DFT results

When a zero-bias junction of w-Al0.67Sc0.33N(0001) with C-terminated TiC(111) on both sides (8 cation planes thick, ordered alloy with zigzag chains of the rarer cation, rock-salt TiC strained to fit the film, single domain, planes counted from the interface that the polarization points away from) is calculated with r2SCAN+rVV10 (remark: not checked against measurements; the electrode is strained by up to 7.1%; an electrode reconstructed; an interface reacted), the polar cation–anion offset (out of plane, cation plane no. 1) is 0.88 Å, the polar cation–anion offset (out of plane, cation plane no. 2) is 0.44 Å, the polar cation–anion offset (out of plane, cation plane no. 3) is 0.45 Å, the polar cation–anion offset (out of plane, cation plane no. 4) is 0.45 Å, the polar cation–anion offset (out of plane, cation plane no. 5) is 0.46 Å and the polar cation–anion offset (out of plane, cation plane no. 6) is 0.46 Å.
We ran r2SCAN+rVV10 on a short-circuited SrRuO3/PbTiO3/SrRuO3 (001) capacitor with a tetragonal P4mm film and RuO2-terminated electrodes (17 cation planes thick, ending in PbO, cubic perovskite SrRuO3 strained to fit the film, abrupt single-domain model, with Ba in place of all the outermost cations at its top interface, polarized toward the top interface, planes counted from the interface that the polarization points away from) (remark: not checked against measurements) and found that its polar cation–anion offset (out of plane, cation plane no. 1) is 0.22 Å, its polar cation–anion offset (out of plane, cation plane no. 2) is 0.15 Å, its polar cation–anion offset (out of plane, cation plane no. 3) is 0.22 Å, its polar cation–anion offset (out of plane, cation plane no. 4) is 0.18 Å, its polar cation–anion offset (out of plane, cation plane no. 5) is 0.21 Å and its polar cation–anion offset (out of plane, cation plane no. 6) is 0.18 Å.
We ran r2SCAN+rVV10 on a short-circuited SrRuO3/BaTiO3/SrRuO3 (001) capacitor with a tetragonal P4mm film and SrO-terminated electrodes (17 cation planes thick, ending in TiO2, cubic perovskite SrRuO3 strained to fit the film, abrupt single-domain model, with Hf in place of all the outermost cations at its top interface, polarized away from the top interface, planes counted from the interface that the polarization points away from) (remark: not checked against measurements) and found that its polar cation–anion offset (out of plane, cation plane no. 1) is 0.19 Å, its polar cation–anion offset (out of plane, cation plane no. 2) is 0.08 Å, its polar cation–anion offset (out of plane, cation plane no. 3) is 0.09 Å, its polar cation–anion offset (out of plane, cation plane no. 4) is 0.09 Å, its polar cation–anion offset (out of plane, cation plane no. 5) is 0.10 Å and its polar cation–anion offset (out of plane, cation plane no. 6) is 0.08 Å.
We ran r2SCAN+rVV10 on a capacitor stack at 0 V (film: wurtzite ZnO (0001), both electrodes: Ru (0001)) (8 cation planes thick, hcp Ru strained to fit the film, abrupt single-domain model, planes counted from the interface that the polarization points away from) (remark: not checked against measurements) and found that its polar cation–anion offset (out of plane, cation plane no. 1) is 0.65 Å, its polar cation–anion offset (out of plane, cation plane no. 2) is 0.65 Å, its polar cation–anion offset (out of plane, cation plane no. 3) is 0.65 Å, its polar cation–anion offset (out of plane, cation plane no. 4) is 0.65 Å, its polar cation–anion offset (out of plane, cation plane no. 5) is 0.64 Å and its polar cation–anion offset (out of plane, cation plane no. 6) is 0.65 Å.
We ran r2SCAN+rVV10 on a shorted capacitor of wurtzite GaN (0001) between Pd(111) electrodes (8 cation planes thick, fcc Pd strained to fit the film, abrupt single-domain model, planes counted from the interface that the polarization points away from) (remark: not checked against measurements) and found that its polar cation–anion offset (out of plane, cation plane no. 1) is 0.59 Å, its polar cation–anion offset (out of plane, cation plane no. 2) is 0.63 Å, its polar cation–anion offset (out of plane, cation plane no. 3) is 0.63 Å, its polar cation–anion offset (out of plane, cation plane no. 4) is 0.63 Å, its polar cation–anion offset (out of plane, cation plane no. 5) is 0.63 Å and its polar cation–anion offset (out of plane, cation plane no. 6) is 0.64 Å.
When a zero-bias junction of w-Al0.67Sc0.33N(0001) with Ti-terminated TiN(111) on both sides (monodomain layer 10 cation planes thick, lower-fraction cation ordered into zigzag chains, abrupt junctions, B1-phase TiN strained to be commensurate with the layer, plane index rising toward the interface P points to) is calculated with r2SCAN+rVV10 (remark: not checked against measurements; the electrode is strained by up to 5.6%), the polar cation–anion offset (out of plane, cation plane no. 1) is 0.63 Å, the polar cation–anion offset (out of plane, cation plane no. 2) is 0.52 Å, the polar cation–anion offset (out of plane, cation plane no. 3) is 0.53 Å, the polar cation–anion offset (out of plane, cation plane no. 4) is 0.53 Å, the polar cation–anion offset (out of plane, cation plane no. 5) is 0.53 Å and the polar cation–anion offset (out of plane, cation plane no. 6) is 0.53 Å.
When a shorted capacitor of wurtzite Ga0.67Sc0.33N (0001) between Pt(111) electrodes (8 cation planes thick, ordered alloy with zigzag chains of the rarer cation, fcc Pt strained to fit the film, abrupt single-domain model, planes counted from the interface that the polarization points away from) is calculated with r2SCAN+rVV10 (remark: not checked against measurements), the polar cation–anion offset (out of plane, cation plane no. 1) is 0.54 Å, the polar cation–anion offset (out of plane, cation plane no. 2) is 0.59 Å, the polar cation–anion offset (out of plane, cation plane no. 3) is 0.59 Å, the polar cation–anion offset (out of plane, cation plane no. 4) is 0.59 Å, the polar cation–anion offset (out of plane, cation plane no. 5) is 0.59 Å and the polar cation–anion offset (out of plane, cation plane no. 6) is 0.58 Å.
When a short-circuited SrNbO3(001)/wurtzite Al0.67Sc0.33N(0001)/SrNbO3(001) capacitor with NbO2-terminated electrodes (8 cation planes thick, ordered alloy with zigzag chains of the rarer cation, cubic perovskite SrNbO3 strained to fit the film, abrupt single-domain model, polarity named as it started, planes counted from the interface that the polarization points away from) is calculated with r2SCAN+rVV10 (remark: not checked against measurements; the film didn't stay uniform, so its phase and any polarization are only the starting ones), the polar cation–anion offset (out of plane, cation plane no. 1) is 0.42 Å, the polar cation–anion offset (out of plane, cation plane no. 2) is 0.44 Å, the polar cation–anion offset (out of plane, cation plane no. 3) is 0.44 Å, the polar cation–anion offset (out of plane, cation plane no. 4) is 0.43 Å, the polar cation–anion offset (out of plane, cation plane no. 5) is 0.43 Å and the polar cation–anion offset (out of plane, cation plane no. 6) is 0.44 Å.
When an MFM capacitor of tetragonal (P4mm) PbTiO3 (001) with its Rh-terminated RhAl(001) top and bottom electrodes shorted (17 cation layers, PbO-terminated, CsCl-type RhAl strained to match the film, abrupt interfaces, single domain, layers numbered from the interface the polarization points away from) is calculated with r2SCAN+rVV10 (remark: not checked against measurements; the electrode is strained by up to 7.8%), the polar cation–anion offset (out of plane, cation plane no. 1) is 0.53 Å, the polar cation–anion offset (out of plane, cation plane no. 2) is 0.31 Å, the polar cation–anion offset (out of plane, cation plane no. 3) is 0.46 Å, the polar cation–anion offset (out of plane, cation plane no. 4) is 0.33 Å, the polar cation–anion offset (out of plane, cation plane no. 5) is 0.46 Å and the polar cation–anion offset (out of plane, cation plane no. 6) is 0.33 Å.
We ran r2SCAN+rVV10 on a shorted capacitor of tetragonal (P4mm) PbZr0.5Ti0.5O3 (001) between Ag(001) electrodes (17 cation planes thick, ending in (Zr,Ti)O2, ordered alloy, fcc Ag strained to fit the film, abrupt single-domain model, planes counted from the interface that the polarization points away from) (remark: not checked against measurements) and found that its polar cation–anion offset (out of plane, cation plane no. 1) is 0.34 Å, its polar cation–anion offset (out of plane, cation plane no. 2) is 0.34 Å, its polar cation–anion offset (out of plane, cation plane no. 3) is 0.31 Å, its polar cation–anion offset (out of plane, cation plane no. 4) is 0.40 Å, its polar cation–anion offset (out of plane, cation plane no. 5) is 0.31 Å and its polar cation–anion offset (out of plane, cation plane no. 6) is 0.40 Å.
When a shorted MIM capacitor with a wurtzite ZnO(0001) dielectric and Al(111) electrodes (8 cation planes thick, fcc Al strained to fit the film, single domain, planes counted from the interface that the polarization points away from) is calculated with r2SCAN+rVV10 (remark: not checked against measurements; an electrode reconstructed; an interface reacted), the polar cation–anion offset (out of plane, cation plane no. 1) is 2.92 Å, the polar cation–anion offset (out of plane, cation plane no. 2) is 0.63 Å, the polar cation–anion offset (out of plane, cation plane no. 3) is 0.63 Å, the polar cation–anion offset (out of plane, cation plane no. 4) is 0.63 Å, the polar cation–anion offset (out of plane, cation plane no. 5) is 0.63 Å and the polar cation–anion offset (out of plane, cation plane no. 6) is 0.62 Å.
When a shorted MIM capacitor with a wurtzite Al0.67Sc0.33N(0001) dielectric and Al(111) electrodes (8 cation planes thick, ordered alloy with zigzag chains of the rarer cation, fcc Al strained to fit the film, abrupt single-domain model, with 1 N added for each outermost cation at its top interface, polarized toward the top interface, planes counted from the interface that the polarization points away from) is calculated with r2SCAN+rVV10 (remark: not checked against measurements; an electrode reconstructed), the polar cation–anion offset (out of plane, cation plane no. 1) is 0.46 Å, the polar cation–anion offset (out of plane, cation plane no. 2) is 0.48 Å, the polar cation–anion offset (out of plane, cation plane no. 3) is 0.49 Å, the polar cation–anion offset (out of plane, cation plane no. 4) is 0.48 Å, the polar cation–anion offset (out of plane, cation plane no. 5) is 0.48 Å and the polar cation–anion offset (out of plane, cation plane no. 6) is 0.48 Å.